Simulation summary

With MS0, we obtain for Zr3GeO8 (I-42m) (+1.5% shear strain between [001] and [110]) an E(ε) − E(0) of 0.232 meV atom⁻¹ and a shear stress τ of 0.449 GPa.